We ran r2SCAN+rVV10 on the reaction Si-O + HCl → Si-Cl + H-O of one molecule with one Si-O bond in a-SiO2 with a low mass density (pre-reaction complex at a representative 1.62 Å Si–O bond, attacked Si coordinated by 4 O, leaving O by 2 Si at 123° to that bond) (remark: the glass is a bond-switching model) and found that its Bader charge of the attacked Si is 3.25 e, its Bader charge of the leaving O is -1.62 e, its Bader charge of the molecule's Cl is -0.35 e and its Bader charge of the transferred H is 0.34 e.
When the reaction Si-Si + H2S → Si-SH + H-Si of one molecule with one Si-Si bond in a-Si:H (10% H, H12Si108 cell) (at one 2.39 Å bond picked for a low transition state, with the attacked Si bonded to 4 Si, and the leaving Si to 4 Si at angles of 94°, 120° and 124° to the bond, in the product) is calculated with r2SCAN+rVV10 (remark: a learned potential made the glass), the Bader charge of the attacked Si is 0.76 e, the Bader charge of the leaving Si is 0.31 e, the Bader charge of the molecule's S is -0.61 e and the Bader charge of the transferred H is -0.68 e.
We ran r2SCAN+rVV10 on the reaction Si-C + HCl → Si-Cl + H-C of one molecule with one Si-C bond in hydrogenated amorphous silicon-carbon alloy (a-SiC:H) with 42 at.% H (model composition Si40C44H60) (a single representative Si–C bond, 1.88 Å, whose attacked Si has 4 C nearest neighbours and whose leaving C has 2 H and 2 Si at angles of 107°, 108° and 111° to it, initial bare state) (remark: the glass is a bond-switching model) and found that its Bader charge of the attacked Si is 2.72 e and its Bader charge of the leaving C is -1.46 e.
When the reaction Si-O + CH3OH → Si-OCH3 + H-O of one molecule with one Si-O bond in OSG network (SiCOH) of composition Si30C10O55H30 with a third as many CH3 groups as silicon atoms (one 1.62 Å bond taken as typical, in a 136° Si–O–Si linkage with 4 O on the attacked Si and 2 Si on the leaving-group O, once the product has formed) is calculated with r2SCAN+rVV10 (remark: the glass is a bond-switching model), the Bader charge of the attacked Si is 3.25 e, the Bader charge of the leaving O is -1.52 e, the Bader charge of the molecule's O is -1.40 e and the Bader charge of the transferred H is 0.69 e.